First-principles data

compound; symmetry; case; theory; remark; result; measured
ScInAuAl; Pmmm; constrained to the ScInGaAl lattice; PET-MAD-S 1.6 (machine-learned potential); -; min. optical phonon freq. at Γ (imag. as negative) 52.66 cm^-1; -
CaLuSeS; R3m; -; optB88-vdW; -; min. optical phonon freq. at Γ (imag. as negative) 127.1 cm^-1; -
Y6Al2O; Fm-3m; -; GGA-PBEsol; -; "min. optical phonon freq. at Γ (imag. as negative) 50.28 cm^-1; electron-phonon coupling constant λ 0.343; electron mean free path at 300 K 5.499 nm"; -
CaIn2TiO6; R3; at 6 GPa; GGA-PBEsol; -; "min. optical phonon freq. at Γ (imag. as negative) 129.9 cm^-1; mean clamped-ion dielectric constant 5.008; direction-averaged n(0) 2.238; signed birefringence (nε − nω) -0.096"; -
SrAl4O7; C2/c; -; r²SCAN; -; "min. optical phonon freq. at Γ (imag. as negative) 100.1 cm^-1; mean clamped-ion dielectric constant 2.658; direction-averaged n(0) 1.630"; refractive index 1.614 (at 589 nm, least principal value)
ordered Mg0.25Zn0.75S0.5Se0.5; P3m1; -; GGA-PBEsol; -; "min. optical phonon freq. at Γ (imag. as negative) 42.28 cm^-1; κph(300 K) perpendicular to the c axis 13.11 W m-1 K-1"; -
Ca4Au4BiSb3; P-43m; constrained to the Sr4Au4BiSb3 lattice; GGA-PBEsol; -; min. optical phonon freq. at Γ (imag. as negative) 41.70 cm^-1; -
CaFe2Si2; I4/mmm; -2% axial strain in the [100] direction; HSE; doubtful; min. optical phonon freq. at Γ (imag. as negative) 140.6 cm^-1; -
InAl3N3Sb; Pm; -; HSE; -; min. optical phonon freq. at Γ (imag. as negative) 64.11 cm^-1; -
Mg2ZnHg3Se3Te3; Cm; -; r²SCAN; -; min. optical phonon freq. at Γ (imag. as negative) 26.39 cm^-1; -
ordered ZnSe0.5Te0.5; P3m1; -; PET-OMAD-S (machine-learned potential); -; "min. optical phonon freq. at Γ (imag. as negative) 44.38 cm^-1; directionally averaged lattice thermal conductivity κL at 300 K 10.58 W m-1 K-1; κph(300 K) perpendicular to the c axis 10.81 W m-1 K-1; κph ∥ c at 300 K 10.12 W m-1 K-1; directionally averaged lattice thermal conductivity at 300 K without isotope scattering 11.01 W m-1 K-1"; -
Mg2SiO4; Fd-3m; +2% biaxial strain in the (110) plane; r²SCAN; -; "min. optical phonon freq. at Γ (imag. as negative) 191.4 cm^-1; mean clamped-ion dielectric constant 2.916; direction-averaged n(0) 1.708"; unstrained Mg2SiO4 (olivine): refractive index 1.651 (at 589 nm, mean index)
Hf2MoNi; P4/mmm; -; LDA; doubtful: differences from other cells or methods may come from unequal k-meshes, smearings or other settings; min. optical phonon freq. at Γ (imag. as negative) 72.30 cm^-1; -
GePb2Te3; P-3m1; at 4 GPa; CAM-B3LYP; -; min. optical phonon freq. at Γ (imag. as negative) -85.91 cm^-1; -
Mg3SnS2Te2; P3m1; pressure: 6 GPa; GGA-PBEsol; -; min. optical phonon freq. at Γ (imag. as negative) -50.47 cm^-1; -
Al4NP2As; Amm2; -; PET-OMAD-S (machine-learned potential); -; min. optical phonon freq. at Γ (imag. as negative) 55.54 cm^-1; -